Computed values

formula & space group & method & remark & result \\
\hline
CuPtHf$_{4}$ & P4/mmm, No. 123 & vdW-DF-cx & - & density of states N(E) averaged over approximately E$_{F}$ ± 0.2 eV 0.581 states/eV per atom \\
GaAu$_{3}$Ba$_{2}$ & Pmm2, No. 25 & BLYP & - & density of states N(E) averaged over approximately E$_{F}$ ± 0.2 eV 0.560 states/eV per atom \\
Pb$_{2}$Cr & I4/mmm, No. 139 & PBEsol & not the ground state & density of states N(E) averaged over approximately E$_{F}$ ± 0.2 eV 0.757 states/eV per atom; average v$_{F}$ 5.484 10⁵ m/s; spin polarisation in the vicinity of the Fermi level 29.65 %; maximum local spin moment 3.706 Bohr magnetons \\
CuRu$_{5}$W$_{2}$ & Amm2, No. 38 & SOGGA & - & density of states N(E) averaged over approximately E$_{F}$ ± 0.2 eV 0.809 states/eV per atom \\